DFT results

We ran ωB97M-V//ωB97X-D3(BJ) on the gas-phase dissociative ionization e⁻ + Mo(CO)2(CNMe) → Mo(CO)(CNMe) + CO⁺ + 2 e⁻ (CNMe: methyl isocyanide) (remark: not checked against measurements; a ground state's spin is unsure) and found that its thermochemical threshold energy at 0 K is 16.55 eV.
We ran ωB97M-V//ωB97X-D3(BJ) on dissociative electron attachment to gas-phase ScH3 yielding ScH2⁻ + H (remark: not checked against measurements; spin-contaminated) and found that its thermochemical threshold energy at 0 K is 2.34 eV.
We ran CCSD(T)//ωB97X-D3(BJ) on dissociative ionization of gaseous ZnO by electron impact to form Zn⁺ + O + 2 e⁻ (remark: not checked against measurements; the neutral has a lower form) and found that its thermochemical threshold energy at 0 K is 10.44 eV.
We ran r²SCAN-D4//ωB97X-D3(BJ) on the gas-phase dissociative ionization e⁻ + AlMe2F → AlMe2 + F⁺ + 2 e⁻ (remark: not checked against measurements) and found that its thermochemical threshold energy at 0 K is 24.31 eV.
We ran ωB97M-V//ωB97X-D3(BJ) on dissociative electron attachment to gas-phase SnOCl2 yielding SnCl2⁻ + O (remark: not checked against measurements) and found that its thermochemical threshold energy at 0 K is 0.58 eV.
We ran ωB97M-V//ωB97X-D3(BJ) on the gas-phase dissociative ionization e⁻ + Sn(OH)(OiPr) → Sn(OiPr) + OH⁺ + 2 e⁻ (remark: not checked against measurements) and found that its thermochemical threshold energy at 0 K is 17.06 eV.
When the gas-phase ion-pair formation e⁻ + AlCl3(PMe3) → AlCl3⁻ + PMe3⁺ + e⁻ is calculated with B2GP-PLYP-D3(BJ)//ωB97X-D3(BJ) (remark: not checked against measurements), the thermochemical threshold energy at 0 K is 8.02 eV.
When the gas-phase dissociative electron attachment e⁻ + Sn(OH)(acac) → Sn(acac) + OH⁻ (acac: acetylacetonato) is calculated with ωB97M-V//ωB97X-D3(BJ) (remark: not checked against measurements), the thermochemical threshold energy at 0 K is 2.38 eV.
We ran B2GP-PLYP-D3(BJ)//ωB97X-D3(BJ) on the gas-phase dissociative electron attachment e⁻ + NbCl4 → NbCl3 + Cl⁻ (remark: not checked against measurements) and found that its thermochemical threshold energy at 0 K is 0.68 eV.
When the gas-phase dissociative electron attachment e⁻ + GeH3Br → GeH3⁻ + Br is calculated with B2GP-PLYP-D3(BJ)//ωB97X-D3(BJ) (remark: not checked against measurements), the thermochemical threshold energy at 0 K is 1.97 eV.
We ran ωB97M-V//ωB97X-D3(BJ) on the gas-phase dissociative ionization e⁻ + Nb(NtBu)F3 → Nb(NtBu)F2 + F⁺ + 2 e⁻ (remark: not checked against measurements) and found that its thermochemical threshold energy at 0 K is 23.58 eV.
We ran PBE0-D3(BJ)//ωB97X-D3(BJ) on the CrOF2⁺ + F + 2e⁻ channel in electron ionization of gaseous CrOF3 (remark: not checked against measurements; the double hybrid and the other functionals disagree) and found that its thermochemical threshold energy at 0 K is 14.71 eV.
When the gas-phase dissociative ionization e⁻ + MoMeCl2 → MoMeCl⁺ + Cl + 2 e⁻ is calculated with r²SCAN-D4//ωB97X-D3(BJ) (remark: not checked against measurements), the thermochemical threshold energy at 0 K is 12.20 eV.
When the gas-phase dissociative ionization e⁻ + iBu → iPr⁺ + CH2 + 2 e⁻ (parent molecule: isobutyl radical) is calculated with ωB97M-V//ωB97X-D3(BJ) (remark: not checked against measurements), the thermochemical threshold energy at 0 K is 11.33 eV.
When the gas-phase dissociative ionization e⁻ + HfCp2(NH2)2 → HfCp(NH2)2 + Cp⁺ + 2 e⁻ is calculated with ωB97M-V//ωB97X-D3(BJ) (remark: not checked against measurements), the thermochemical threshold energy at 0 K is 12.35 eV.
When the gas-phase dissociative electron attachment e⁻ + GeMe(OH) → Ge(OH) + CH3⁻ is calculated with r²SCAN-D4//ωB97X-D3(BJ) (remark: not checked against measurements), the thermochemical threshold energy at 0 K is 2.73 eV.
When the F⁻ + CH2C⁺ ion-pair channel of gas-phase CH2=CF under electron impact (parent molecule: 1-fluorovinyl radical) is calculated with r²SCAN-D4//ωB97X-D3(BJ) (remark: not checked against measurements), the thermochemical threshold energy at 0 K is 12.12 eV.
When the electron-induced heterolytic cleavage ZrFCl3 → ZrCl3⁺ + F⁻ in the gas phase is calculated with ωB97M-V//ωB97X-D3(BJ) (remark: not checked against measurements), the thermochemical threshold energy at 0 K is 11.03 eV.
We ran B2GP-PLYP-D3(BJ)//ωB97X-D3(BJ) on the gas-phase ion-pair formation e⁻ + InH2(NMe3) → InH(NMe3)⁺ + H⁻ + e⁻ (remark: not checked against measurements) and found that its thermochemical threshold energy at 0 K is 7.68 eV.
When the gas-phase dissociative ionization e⁻ + Zn(NH2)2 → Zn(NH2)⁺ + NH2 + 2 e⁻ is calculated with CCSD(T)//ωB97X-D3(BJ) (remark: not checked against measurements), the thermochemical threshold energy at 0 K is 11.70 eV.
When the TeI2⁺ + I + 2e⁻ channel in electron ionization of gaseous TeI3 is calculated with r²SCAN-D4//ωB97X-D3(BJ) (remark: not checked against measurements), the thermochemical threshold energy at 0 K is 8.90 eV.
We ran PBE0-D3(BJ)//ωB97X-D3(BJ) on the gas-phase dissociative ionization e⁻ + GeH3(NEtMe) → GeH3 + NEtMe⁺ (rearranged) + 2 e⁻ (remark: not checked against measurements) and found that its thermochemical threshold energy at 0 K is 8.11 eV.
We ran ωB97M-V//ωB97X-D3(BJ) on the gas-phase dissociative electron attachment e⁻ + Rh(NH2)(chd) → Rh(chd) + NH2⁻ (chd: 1,3-cyclohexadiene) (remark: not checked against measurements) and found that its thermochemical threshold energy at 0 K is 2.73 eV.
We ran CCSD(T)//ωB97X-D3(BJ) on the electron-induced heterolytic cleavage CF3COF → CF2CFO⁺ + F⁻ in the gas phase (parent molecule: trifluoroacetyl fluoride) (remark: not checked against measurements) and found that its thermochemical threshold energy at 0 K is 11.18 eV.
When the gas-phase ion-pair formation e⁻ + WF6(NHMe2) → WF5(NHMe2)⁺ + F⁻ + e⁻ is calculated with r²SCAN-D4//ωB97X-D3(BJ) (remark: not checked against measurements), the thermochemical threshold energy at 0 K is 8.55 eV.
When the gas-phase dissociative ionization e⁻ + WH4 → WH3⁺ (rearranged) + H + 2 e⁻ is calculated with PBE0-D3(BJ)//ωB97X-D3(BJ) (remark: not checked against measurements; a ground state's spin is unsure), the thermochemical threshold energy at 0 K is 11.40 eV.
We ran CCSD(T)//ωB97X-D3(BJ) on the gas-phase ion-pair formation e⁻ + CH2OMe → CH3OCH⁺ + H⁻ + e⁻ (parent molecule: methoxymethyl radical) (remark: not checked against measurements) and found that its thermochemical threshold energy at 0 K is 10.93 eV.
We ran r²SCAN-D4//ωB97X-D3(BJ) on the electron-induced heterolytic cleavage InCl2(AsH3) → InCl(AsH3)⁺ + Cl⁻ in the gas phase (remark: not checked against measurements) and found that its thermochemical threshold energy at 0 K is 6.90 eV.
When the gas-phase dissociative electron attachment e⁻ + GaCl2(SMe) → GaCl(SMe)⁻ + Cl is calculated with r²SCAN-D4//ωB97X-D3(BJ) (remark: not checked against measurements), the thermochemical threshold energy at 0 K is 1.73 eV.
We ran CCSD(T)//ωB97X-D3(BJ) on dissociative electron attachment to gas-phase InCl(OH) yielding In(OH)⁻ + Cl (remark: not checked against measurements) and found that its thermochemical threshold energy at 0 K is 1.83 eV.
We ran r²SCAN-D4//ωB97X-D3(BJ) on the gas-phase dissociative electron attachment e⁻ + IrMeF3 → IrMeF2⁻ + F (remark: not checked against measurements; a ground state's spin is unsure) and found that its thermochemical threshold energy at 0 K is 1.15 eV.
When the gas-phase ion-pair formation e⁻ + 4-MeOC6H4NH2 → C7H8NO⁺ (SMILES COc1ccc([NH])cc1) + H⁻ + e⁻ (parent molecule: 4-methoxyaniline) is calculated with r²SCAN-D4//ωB97X-D3(BJ) (remark: not checked against measurements), the thermochemical threshold energy at 0 K is 10.03 eV.